Simulation summary

## Na5H4F (space group C2/m)
PBEsol results
mh* (harmonic average over directions): 1.607 m_e

## Fr2S3 (space group Cmc21)
rMS-RPBEl results
remark: doubtful: it relaxed to a cell whose proportions differ from the given one's by over 8%
mh* (harmonic average over directions): 5.467 m_e